| crystal | symmetry | method | result |
|---|---|---|---|
| ZrGa3 | I4/mmm | r²SCAN | ρ$_{calc}$ 7.25 g/cm3; atomisation energy per atom 4.06 eV/atom; N(E$_F$) 0.257 per eV per atom |
| Y$_2$Mn$_3$Al$_9$ | #63 | r²SCAN | ρ$_{calc}$ 4.08 g/cm3; energy relative to competing phases 36 meV/atom; atomisation energy per atom 3.97 eV/atom; N(E$_F$) 0.32 per eV per atom |
| KNiMnSbO$_6$ | #182 | r2SCAN+U | ρ$_{calc}$ 4.19 g/cm3; energy relative to competing phases 19 meV/atom |
| Ti$_6$Co$_7$Al$_{17}$ | #225 | r²SCAN | ρ$_{calc}$ 4.72 g/cm3; atomisation energy per atom 4.60 eV/atom; N(E$_F$) 0.527 per eV per atom |
| CsZr$_3$Te$_2$ | #129 | r2SCAN+rVV10 | ρ$_{calc}$ 4.76 g/cm3; energy relative to competing phases 71 meV/atom; atomisation energy per atom 4.75 eV/atom; N(E$_F$) 0.53 per eV per atom |
| Ta$_{12}$Nb$_3$Hg$_3$N$_7$ | #162 | r²SCAN | ρ$_{calc}$ 14.52 g/cm3; energy relative to competing phases 42 meV/atom; atomisation energy per atom 6.82 eV/atom; N(E$_F$) 0.30 per eV per atom |
| NiV$_2$O$_6$ | #12 | r2SCAN+U | ρ$_{calc}$ 3.70 g/cm3 |
| (NH$_4$)$_2$Cd(NH$_3$)$_2$(C$_2$O$_4$)Cl$_2$ | #2 | r2SCAN+rVV10 | ρ$_{calc}$ 2.20 g/cm3; energy relative to competing phases 27 meV/atom; atomisation energy per atom 3.84 eV/atom |